First-principles data

Crystal, Case, Functional, Remark, Result
"clean Si(001)-2×1, calculated in a cell of four dimers", "neutral Ge atom on Si's site, 1.18 nm² surface cell", HSE06-D3(BJ)//r2SCAN+rVV10, r2SCAN+rVV10 missed its lab check, segregation energy from the ninth atomic layer to the top atomic layer (negative if favourable) -0.33 eV; segregation energy from the ninth atomic layer to the second atomic layer (negative if favourable) -0.02 eV; segregation energy from the ninth atomic layer to the third atomic layer (between the dimer rows) (negative if favourable) -0.05 eV; segregation energy from the ninth atomic layer to the third atomic layer (under a dimer row) (negative if favourable) 0.05 eV; segregation energy from the ninth atomic layer to the fourth atomic layer (between the dimer rows) (negative if favourable) -0.05 eV; segregation energy from the ninth atomic layer to the fourth atomic layer (under a dimer row) (negative if favourable) 0.03 eV
"H-covered Si(001)-2×1, strained by +1.5% in its plane", "neutral C atom on Si's site, 2.44 nm² cell", r2SCAN+rVV10, this method missed its lab check, "segregation energy from the ninth to the top atomic layer, negative if favourable -1.02 eV; E_seg, 9th → 2nd layer (negative if favorable) -0.45 eV; E(layer 3, between dimer rows) − E(layer 9) 0.50 eV; energy of the atom in the third layer under a dimer row relative to the ninth layer -0.62 eV; E(layer 4, between dimer rows) − E(layer 9) 0.30 eV; segregation energy from layer 9 to layer 4 (beneath a dimer row), negative if favorable -0.45 eV"
H:Si(001)-2×1, "neutral Sn atom on Si's site, 2.36 nm² surface cell", rev-vdW-DF2//r2SCAN+rVV10, r2SCAN+rVV10 missed its lab check, segregation energy from the ninth atomic layer to the top atomic layer (negative if favourable) -0.18 eV; segregation energy from the ninth atomic layer to the second atomic layer (negative if favourable) -0.21 eV; segregation energy from the ninth atomic layer to the third atomic layer (between the dimer rows) (negative if favourable) -0.28 eV; segregation energy from the ninth atomic layer to the third atomic layer (under a dimer row) (negative if favourable) 0.06 eV; segregation energy from the ninth atomic layer to the fourth atomic layer (between the dimer rows) (negative if favourable) -0.21 eV; segregation energy from the ninth atomic layer to the fourth atomic layer (under a dimer row) (negative if favourable) 0.14 eV